Simulation summary

| formula | symmetry | functional | result |
|---|---|---|---|
| CuTaGe₂ | P4/nmm | r2SCAN | ωp 2.18 eV; root mean square (RMS) electron velocity on the Fermi surface 3.52 ×10⁵ m/s; electrical resistivity times electron MFP 41.0 ×10⁻¹⁶ Ω m²; minimum plasma frequency 1.71 eV; largest principal value of ωp 2.38 eV; figure of merit ρλ along the optimal transport axis 34.7 ×10⁻¹⁶ Ω m² |
| GaZn₂CuSr | Imm2 | r2SCAN | average Bader charge of Sr 1.37 e; average Bader charge of Cu -0.58 e; average Bader charge of Zn -0.27 e; average Bader charge of Ga -0.26 e |